Computed values

With HSE, we obtain for tetragonal AuKSSe (space group I4/m) a calculated E$_{g}$ of 1.94 eV.

Calculations on the (100) facet of monoclinic PRuS (space group P2$_{1}$/c) (5.3-Å-thick slab) with HSE yield a surface energy of 1.43 J m⁻².